interfacial Sb on Ge lattice sites at the Al(001)/Ge(001) contact, 1.55×10¹⁴ cm⁻² by DFT-r2SCAN (remark: the reference site may not be converged; an idealized interface; this method failed its lab check) → segregation energy (from the interior of Ge) -0.90 eV
As-terminated ErAs(001)/GaAs(001) contact with C dopant on the interfacial As site, 1.56×10¹⁴ cm⁻² by DFT-r2SCAN (remark: an idealized interface; this method failed its lab check on Si and Ge) → segregation energy (from the interior of GaAs) -0.26 eV, segregation energy (from the interior of ErAs) -1.04 eV, partition energy (inside ErAs less inside GaAs) 0.79 eV
substitutional Be on the Al or Ga site at the Al0.25Ga0.75N/GaN(0001) heterointerface, 2.85×10¹⁴ cm⁻² by DFT-r2SCAN → segregation energy (from the interior of GaN) 0.00 eV, segregation energy (from the interior of Al0.25Ga0.75N) -0.04 eV, partition energy (inside Al0.25Ga0.75N less inside GaN) 0.05 eV
Sn in place of Ge at the interface of GeO2 on Ge(001), 0.78×10¹⁴ per cm² by DFT-r2SCAN (remark: an idealized interface; this method failed its lab check) → segregation energy (from the interior of Ge) -0.07 eV, potential step from the dopant (rise of GeO2's bands against Ge's) 0.01 eV
substitutional O on the As site at the Pd(001)/GaAs(001) interface, 1.56×10¹⁴ cm⁻² by DFT-r2SCAN (remark: an idealized interface; this method failed its lab check on Si and Ge) → segregation energy (from the interior of GaAs) -1.51 eV, shift of the electron barrier (doped less clean) -0.22 eV
NiSi(100)/Si(111), O interstitial at the interface, 1.3×10¹⁴ cm⁻² by DFT-r2SCAN (remark: another sort of site lies lower; the contact is strongly strained; an idealized interface; this method failed its lab check) → segregation energy (from the interior of Si) -0.37 eV, segregation energy (from the interior of NiSi) -2.69 eV, partition energy (inside NiSi less inside Si) 2.33 eV
Er3Si5(11-21)/Si(001) interface with Pt substituted for Er, 0.42×10¹⁴ cm⁻² by DFT-r2SCAN (remark: another sort of site lies lower; an idealized interface; this method failed its lab check) → segregation energy (from the interior of Er3Si5) -0.44 eV, shift of the electron barrier (doped less clean) 0.03 eV
TiSi(010)/Si(110), Cl interstitial at the interface, 1.59×10¹⁴ cm⁻² by DFT-r2SCAN (remark: another sort of site lies lower; the contact is strongly strained; a lone dopant may differ; an idealized interface; this method failed its lab check) → segregation energy (from the interior of Si) -2.05 eV, segregation energy (from the interior of TiSi) -4.15 eV, partition energy (inside TiSi less inside Si) 2.10 eV
interstitial Br at the Si/Si0.75Ge0.25(001) interface, 1.66×10¹⁴ cm⁻² by DFT-r2SCAN (remark: the alloy is an ordered stand-in) → segregation energy (from the interior of Si0.75Ge0.25) 0.00 eV, segregation energy (from the interior of Si) -0.04 eV, partition energy (inside Si less inside Si0.75Ge0.25) 0.04 eV
Sn in place of Si at the interface of CoSi2(001) on Si(001), sevenfold, 1.69×10¹⁴ per cm² by DFT-HSE06 (remark: the contact is strongly strained; a lone dopant may differ; an idealized interface; the same calculation in r2SCAN failed its lab check) → segregation energy (from the interior of Si) -0.23 eV, segregation energy (from the interior of CoSi2) -1.02 eV, partition energy (inside CoSi2 less inside Si) 0.78 eV
NiSi(010)/Si(001) contact with Ge dopant atoms on interfacial Si sites, 1.69×10¹⁴ cm⁻² by DFT-HSE06 (remark: an idealized interface; the same calculation in r2SCAN failed its lab check) → segregation energy (from the interior of Si) -0.04 eV, segregation energy (from the interior of NiSi) -0.41 eV, partition energy (inside NiSi less inside Si) 0.37 eV, shift of the electron barrier (doped less clean) -0.02 eV
Se_Ge or Se_Si substitutional defect at the NiSi0.5Ge0.5(10-1)/Si0.5Ge0.5(111) interface, 1.88×10¹⁴ cm⁻² by DFT-HSE06 (remark: an idealized interface; the same calculation in r2SCAN failed its lab check) → segregation energy (from the interior of Si0.5Ge0.5) -2.69 eV, segregation energy (from the interior of NiSi0.5Ge0.5) -1.75 eV, partition energy (inside NiSi0.5Ge0.5 less inside Si0.5Ge0.5) -0.94 eV, shift of the electron barrier (doped less clean) -0.09 eV
substitutional Cd on the Ga or In site at the In0.25Ga0.75As/GaAs(001) heterointerface, 1.56×10¹⁴ cm⁻² by DFT-r2SCAN → segregation energy (from the interior of GaAs) -0.23 eV, segregation energy (from the interior of In0.25Ga0.75As) 0.06 eV, partition energy (inside In0.25Ga0.75As less inside GaAs) -0.29 eV
Pd in place of Ni at the interface of NiSi(010) on Si(001), 0.84×10¹⁴ per cm² by DFT-r2SCAN (remark: an idealized interface; this method failed its lab check) → segregation energy (from the interior of NiSi) -0.38 eV, shift of the electron barrier (doped less clean) 0.00 eV
N in place of Si at the interface of CoSi2(001) on Si(001), sevenfold, 1.69×10¹⁴ per cm² by DFT-r2SCAN (remark: another sort of site lies lower; the contact is strongly strained; a lone dopant may differ; an idealized interface; this method failed its lab check) → segregation energy (from the interior of Si) -0.66 eV, segregation energy (from the interior of CoSi2) -2.58 eV, partition energy (inside CoSi2 less inside Si) 1.92 eV
substitutional Te on Ge or Si sites at the Ge/Si(001) interface, 0.84×10¹⁴ cm⁻² by DFT-r2SCAN → segregation energy (from the interior of Si) 0.05 eV, segregation energy (from the interior of Ge) -0.19 eV